Compound & Symmetry & Case & experimental value & Theory & Remark & Result \\
\hline
monoclinic ordered Na0.25Li0.75NbO3 & C2, #5 & - & - & DFT-r2SCAN & doubtful: the cell and its end members may not have kept one structure & mixing energy relative to LiNbO3 and NaNbO3 in the C2/c structure -13.61 meV atom⁻¹ \\
(10-10)-oriented trigonal ZrAlN2 surface & P-3m1, #164 & 10.4 Å film & - & DFT-PBE & - & surface energy 1.59 J/m^2 \\
chalcopyrite ZnGeP2 & - & - & band gap 2.1 eV (chalcopyrite) & HSE06@PBE & - & theoretical Eg 1.88 eV \\
rhombohedral AlB3Sb3As & R3m, #160 & - & - & DFT-PBEsol & - & E_form 0.37 eV per atom \\
(11-20)-oriented hexagonal MoRu surface & P-6m2, #187 & 6.8 Å film & - & DFT-PBE & - & E_vac − EF 4.21 eV \\
ScInN2 & C2/m & (100) surface, 14.5 Å film & - & DFT-PBEsol & - & theoretical Eg 0.00 eV \\
SnSe & - & (110) thin film, about 11 Å thick & - & PW91 & - & theoretical Eg 0.00 eV \\
Pt2Pd2Se4Te3S & - & sheet & - & DFT-PBE & doubtful & electron effective mass m* 0.89 m₀ \\
(100)-oriented orthorhombic ordered Ga0.2Al0.8As surface & Imm2, #44 & 4.1 Å film & - & HSE06@PBE & - & conduction band minimum below the vacuum level 3.42 eV \\
SnPtS4 & P2/m & sheet, 2 layers & - & PBE+D3(BJ) & - & theoretical Eg 1.22 eV \\
CeTe & Fm-3m & (001) surface, 12.5 Å film & - & DFT-PBEsol & - & surface energy 0.52 J/m^2 \\
(100)-oriented FeB-type HfSi surface & - & 10.2 Å film & - & DFT-PBEsol & - & E_vac − EF 2.84 eV \\
monoclinic ordered Hf0.5Zr0.25Ti0.25N & P2/m, #10 & Sn atom occupying a Ti lattice site, 1 in 4 & - & DFT-PBE & - & a-axis lattice constant 5.543 Å; length of lattice vector b 3.227 Å; c lattice constant 5.557 Å; average distance from the dopant site to its 6 nearest neighbors 2.355 Å; relative change in mean atomic volume 3.100 % \\
trigonal ordered GaTe0.25Se0.5S0.25 & P3m1, #156 & neutral Ga-on-Se antisite (site 1 of 2), 32-atom cell, from the pure elements & - & DFT (LDA) & doubtful: it includes the strain energy of another functional's geometry & energy of formation 2.78 eV \\
Ti2HfMoC4 & P2/m & neutral C vacancy (next to 1 Hf, 2 Mo and 3 Ti), 32-atom cell, from the pure elements & - & MACE-MPA-0 (machine-learned potential) & - & energy of formation -0.05 eV \\
tetragonal SiS2 & P4_2/nmc, #137 & two-dimensional crystal, 2 layers & - & r²SCAN+D3(BJ) & - & electron effective mass m* 0.27 m₀ \\
(100)-oriented tetragonal Ga2AlP2As surface & I-4m2, #119 & 5.9 Å film & - & DFT-PBEsol & - & conduction band minimum below the vacuum level 5.09 eV \\
orthorhombic OsPtO4 & Cmmm, #65 & neutral Pt vacancy, 24-atom cell, from the pure elements & - & SevenNet-l3i5 (machine-learned potential) & - & energy of formation 1.14 eV \\
rhombohedral NaYS2 & R-3m, #166 & - & a = 3.968, c = 19.89 Å (α-NaFeO2 type, X-ray diffraction) & DFT-r2SCAN & - & a-axis lattice constant 3.972 Å; c lattice constant 19.81 Å; ρ_calc 3.239 g cm⁻³; nearest-neighbor distance averaged over all atoms 2.788 Å; closest atom–atom distance 2.748 Å \\
NiCu6 & C2/m & - & - & DFT-PBE & - & cell volume per atom 11.8 Å3/atom \\
YGa3N4 & Pm & - & - & DFT-PBE & - & a-axis lattice constant 5.359 Å; length of lattice vector b 3.366 Å; c lattice constant 5.900 Å; ρ_calc 5.526 g cm⁻³; nearest-neighbor distance averaged over all atoms 1.987 Å; mean bond length at the Y site for 4-fold coordination 2.213 Å \\
cubic ordered In0.5Ga0.5 & Pm-3m, #221 & Al atom occupying a Ga lattice site, 1 in 16 & - & DFT-PBEsol & doubtful & D(E) averaged from about 0.4 eV below to about 0.4 eV above EF 0.481 states/eV per atom \\
(010)-oriented ZrGa2-type TiAl2 surface & - & 6.0 Å film & - & DFT-PBEsol & - & E_vac − EF 4.29 eV \\
monoclinic B2NP & Cm, #8 & O atom occupying a N lattice site (site 2 of 3), 1 in 6 & - & DFT-PBE & - & substitution energy E_sub -0.42 eV \\